Calculated properties

Compound & Case & Theory & Remark & ΔE relative to 0.5 TiO2 (rutile) + 0.5 SnO2 (rutile) [meV per formula unit] \\
\hline
a (001) superlattice of rutile TiO2 and SnO2 & 1 and 1 cation planes in turn, stress-free & r²SCAN+rVV10 & not checked against measurements & 53.4 \\